Simulation summary

Calculations on Sn$_{6}$S$_{2}$PoTe$_{3}$ [C2/m, monoclinic] (uniaxially strained by +0.75% along [010]) with GGA-PBEsol yield an elastic strain energy of 0.203 meV per atom and a uniaxial stress (tension positive) of 0.308 GPa.

Calculations on indium suboxide [P$\bar{3}$m1, trigonal] with GGA-PBEsol yield a C44 of -7.79 GPa.

Calculations on La2WO6 [Pmn21] with r²SCAN yield a min. optical phonon freq. at Γ (imag. as negative) of 42.36 cm-1, a one-third of the trace of the high-frequency dielectric tensor of 4.312 and a static refractive index n(0) averaged over directions of 2.077.

Calculations on ordered Ga$_{0.75}$Al$_{0.25}$As [P3m1, trigonal] with r²SCAN yield an E$_{f}$ of -0.49 eV/atom.

Calculations on ordered ZnS$_{0.75}$Se$_{0.25}$ [P$\bar{4}$m2, tetragonal] with Stillinger-Weber (force field) yield a C44 of 30.20 GPa, a Poisson's ratio (Voigt–Reuss–Hill average) of 0.349, a polycrystalline longitudinal sound velocity of 5.179 km/s, a polycrystalline transverse sound velocity of 2.491 km/s and a Debye characteristic temperature from elastic data of 304.1 K.

With r²SCAN, we obtain for CoTi$_{3}$Cu$_{4}$ [P4mm, tetragonal] (+5.4% shear deformation between [110] and [001]) an average nearest-neighbour interatomic distance of 2.533 angstrom, a shortest Ti nearest-neighbour distance of 2.568 angstrom and a longest center-to-vertex distance in the Ti coordination polyhedron of 2.941 angstrom.

Calculations on CdZn$_{5}$S$_{5}$Se [P3m1, trigonal] with GGA-PBEsol yield an average electron effective mass of 0.15 m0.

Calculations on TaNb4 [C2/m] with r²SCAN yield a mass density of 10.18 g cm⁻³, an average nearest-neighbour interatomic distance of 2.841 angstrom, a unit cell dimension a of 13.64 angstrom, a lattice constant b of 4.659 angstrom, a unit-cell parameter c of 2.864 angstrom and a lattice angle β of the conventional cell of 98.14 °.